Simulation summary

HSE gives Sc2GeO5 (C2/c, monoclinic) (+1% uniaxial strain along [010]) (remark: doubtful) a hole effective mass (harmonic mean over directions) of 2.669 mₑ.
r²SCAN+D3(BJ) predicts that Bi7SbTe12 (Pm, monoclinic) has a hole effective mass (harmonic mean over directions) of 0.439 mₑ.
r²SCAN+D3(BJ) gives CdClI (P2_1/m, monoclinic) (+1.2% uniaxial strain along [001]) a hole effective mass (harmonic mean over directions) of 0.714 mₑ, a total energy per atom referenced to zero strain of 0.459 meV per atom and a longitudinal stress in uniaxial tension (+) or compression (−) of 0.458 GPa.
GGA-PBEsol gives In5AlP6 (Pm, monoclinic) (+1.5% biaxial strain in the (010) plane) a hole effective mass (harmonic mean over directions) of 0.145 mₑ, a total energy per atom referenced to zero strain of 4.564 meV per atom and a mean biaxial stress (tension positive) of 1.986 GPa.
GGA-PBEsol gives potassium tetrachloroaurate (P2_1/c, monoclinic) (remark: doubtful) a hole effective mass (harmonic mean over directions) of 2.615 mₑ.
EV93 gives magnesium titanate (Cmcm, orthorhombic) (on the lattice of MgSiO3) a hole effective mass (harmonic mean over directions) of 0.767 mₑ.
AM05 predicts that hexagonal lithium peroxide (-0.75% uniaxial strain along [1-100]) (remark: doubtful) has a hole effective mass (harmonic mean over directions) of 2.890 mₑ.
r²SCAN+D3(BJ) gives C4H4TlI3N2 (P-1, triclinic) (remark: doubtful) a hole effective mass (harmonic mean over directions) of 2.953 mₑ.
mBEEF predicts that B2Cl3I3 (P-6) (remark: doubtful) has a hole effective mass (harmonic mean over directions) of 2.797 mₑ.
DFT-LDA predicts that C14H10B2Cl4O4 (P-1, triclinic) (remark: doubtful) has a hole effective mass (harmonic mean over directions) of 3.493 mₑ.
HSE predicts that K4ThS4 (C2/m, monoclinic) (remark: doubtful) has a hole effective mass (harmonic mean over directions) of 1.687 mₑ.
PBEsol+D3(BJ) gives C2H4Se2 (Pna2_1, orthorhombic) a hole effective mass (harmonic mean over directions) of 2.096 mₑ.